formula & space group & system & theory & remark & result \\
\hline
Sr4MgZn3 & Pmm2 & neutral Mg-on-Sr antisite (next to 7 Zn), 32-atom cell & DFT-PBEsol & - & density of states within about 0.4 eV of the Fermi level 0.869 states/eV per atom \\
NbTi2Si2C5 & P3m1 & Sb-on-Si substitution (site 1 of 2), substitution level 1/8 & hybrid DFT (HSE06) & - & substitution energy 2.81 eV \\
RhNiCuZn & F-43m & - & v2-sregTM & - & density of states within about 0.2 eV of the Fermi level 1.232 states/eV per atom; mean Fermi velocity 2.321 10⁵ m/s \\
Nb2Ti3C5 & R-3m & neutral C vacancy (site 2 of 3), 40-atom cell & DFT-PBEsol & - & density of states within about 0.4 eV of the Fermi level 0.297 states/eV per atom \\
Mg6La2Ge3(10-10) surface & P-62m & film 21.3 angstroms in thickness & LDA+SOC & - & work function 3.89 eV \\
Sc4TiN5 & I4/mmm & (110) surface, 6.6 Å film & hybrid DFT (HSE06) & - & density of states within about 0.2 eV of the Fermi level 0.122 states/eV per atom \\
KMnVF6 & P312 & - & DFT-PBEsol & - & lowest optical phonon at the zone centre (negative if imaginary) -555.0 cm⁻¹ \\
Pt6Ga8Ge(0001) surface & R-3 & film 10.5 angstroms in thickness & DFT-PBEsol & - & work function 4.27 eV \\
Pt2NiCu3 & C2/m & (100) surface, 7.8 Å film & hybrid DFT (HSE06) & - & computed band gap 0.00 eV \\
In2Ga2AsSb3(11-20) surface & P3m1 & film 6.6 angstroms in thickness & DFT-PBEsol & - & electron affinity 4.43 eV \\
Ti5GaSi2 & I4/mcm & - & DFT-PBEsol & - & density of states within about 0.4 eV of the Fermi level 1.081 states/eV per atom \\
CaNi2P4(100) surface & Fddd & film 5.1 angstroms in thickness & hybrid DFT (HSE06) & - & work function 4.39 eV \\
Y2ScIn3Se6 & C2/m & Cd-on-In substitution (site 2 of 2), substitution level 1/12 & DFT-PBEsol & - & substitution energy 0.67 eV \\
YSI & Pmmn & - & rVV10 & - & volume 34.0 Å³/atom \\
InGa5TeSe5 & Cm & ultrathin sheet, 1L nanosheet & HSE12s & - & computed band gap 2.59 eV \\
Ca4FeNi2C5 & C2/m & - & PBEsol+DMFT & not the ground state & largest lasting moment of a d shell in the paramagnet 1.750 μB; largest instantaneous moment of a d shell 2.216 μB; mass enhancement of the quasiparticles 3.843 \\
Hf5CoZn4 & P4/mmm & - & r2SCAN+rVV10 & doubtful: it includes the strain energy of another functional's geometry & formation energy -0.23 eV/atom \\
Mg4In3Al & P4/mmm & - & MACE-MPA-0 (machine-learned potential) & - & volume 22.5 Å³/atom \\
Cs3As2Cl9 & P-3m1 & Ba-on-Cs substitution (site 2 of 2), substitution level 1/6 & hybrid DFT (HSE06) & doubtful: the result may have an error that comes from the set-up or the analysis & mean distance from the doped site to its 12 nearest neighbours 3.688 Å \\
CoPtSi(110) surface & F-43m & film 5.8 angstroms in thickness & DFT (r2SCAN) & doubtful & work function 4.74 eV \\
Fe2Pt2Pd5(001) surface & C2/m & film 7.8 angstroms in thickness & PBEsol+DMFT & - & largest lasting moment of a d shell in the paramagnet 3.041 μB; largest instantaneous moment of a d shell 3.147 μB \\
MnPt7Ge2 & I4/mmm & - & MACE-MPA-0 (machine-learned potential) & - & bulk modulus 184 GPa \\
Mn2Fe5Co & R3m & Ni-on-Fe substitution (site 5 of 5), doped with 20% nickel & DFT (LDA) & - & density of states within about 0.4 eV of the Fermi level 1.592 states/eV per atom \\
Zr3RhGa5 & P-62m & (10-10) surface, 17.2 Å film & HISS & - & density of states within about 0.2 eV of the Fermi level 0.222 states/eV per atom \\
HfNiGe & P63mc & - & PET-OMat-S (machine-learned potential) & - & shear modulus (Hill average) 84.39 GPa; Young's modulus (Hill average) 210.9 GPa; elastic constant C11 262.7 GPa; elastic constant C12 108.0 GPa; elastic constant C13 84.48 GPa; elastic constant C33 201.7 GPa \\
Sn2Pt2S3Se5 & P3m1 & In-on-Pt substitution (next to 6 Se), substitution level 1/6 & hybrid DFT (HSE06) & - & density of states within about 0.4 eV of the Fermi level 0.135 states/eV per atom \\
TiMnO4 & P21/c & N-on-O substitution (next to 1 Mn and 2 Ti), substitution level 1/24 & DFT (r2SCAN) & - & substitution energy 4.42 eV \\
PbTe2(001) surface & Pa-3 & film 11.4 angstroms in thickness & HSEsol & doubtful: it includes the strain energy of another functional's geometry & surface energy 0.19 J/m2 \\
CoB2SnO6 & R-3 & Bi-on-Sn substitution, substitution level 1/4 & optB88-vdW & - & net spin moment of the cell 13 μB; largest spin moment on one atom 2.724 μB \\
thallous phosphate & P63 & As-on-P substitution, substitution level 1/4 & r2SCAN+SOC & doubtful: it includes the strain energy of another functional's geometry & substitution energy 3.94 eV \\
Ag2CuPS4 & I-4 & - & HLE16 & - & computed band gap 2.27 eV \\
MgRh2PtB & P4/mmm & neutral Rh-on-Mg antisite, 30-atom cell & hybrid DFT (HSE06) & - & density of states within about 0.4 eV of the Fermi level 0.472 states/eV per atom \\